Simulation summary

Calculations on gaseous P(vinyl)3 with PBE0-D3(BJ) yield a d_P-C (central atom-ligand bond) of 1.812 Å, an intrinsic atomic orbital charge on the central P of 0.60 e and a Bader charge of the central P atom of 1.71 e.